Calculated properties

DFT (r2SCAN) run on C6 Ti5 Zr1 (C2/m), (010) surface plane, 4.6 Å slab finished: mean distance to the nearest neighbour = 2.143 Å, distance between the film's outermost nuclei = 3.154 Å, shortest distance between two atoms = 2.107 Å
DFT (r2SCAN) run on As1 N1 Ti2 (R3m), (11-20) surface plane, 4.7 Å slab finished: mean distance to the nearest neighbour = 2.110 Å, distance between the film's outermost nuclei = 4.055 Å, shortest distance between two atoms = 1.934 Å
DFT (r2SCAN) run on K1 O3 Ru1 (R-3m), (10-11) surface plane, 17.9 Å slab finished: mean distance to the nearest neighbour = 2.078 Å, distance between the film's outermost nuclei = 17.91 Å, shortest distance between two atoms = 1.724 Å
DFT (PBEsol) run on Al2 K1 Nb1 O6 (C2/c), (001) surface plane, 8.5 Å slab finished: mean distance to the nearest neighbour = 1.866 Å, distance between the film's outermost nuclei = 7.318 Å, shortest distance between two atoms = 1.731 Å
DFT (r2SCAN) run on TaCo (P63/mmc), (10-10) surface, 4.3 Å film finished: mean distance to the nearest neighbour = 2.495 Å, distance between the film's outermost nuclei = 3.224 Å, shortest distance between two atoms = 2.290 Å
DFT (PBEsol) run on Ba1 Co1 Nd2 O5 (Immm), (100) surface plane, 3.7 Å slab finished: mean distance to the nearest neighbour = 2.163 Å, distance between the film's outermost nuclei = 2.868 Å, shortest distance between two atoms = 1.969 Å
DFT (r2SCAN) run on La2Cu2O5 (Pbam), (100) surface, 5.4 Å film finished: mean distance to the nearest neighbour = 2.018 Å, distance between the film's outermost nuclei = 5.973 Å, shortest distance between two atoms = 1.897 Å
DFT (r2SCAN) run on Co1 Ir1 Zn1 Zr1 (F-43m), (110) surface plane, 8.7 Å slab finished: mean distance to the nearest neighbour = 2.571 Å, distance between the film's outermost nuclei = 6.963 Å, shortest distance between two atoms = 2.511 Å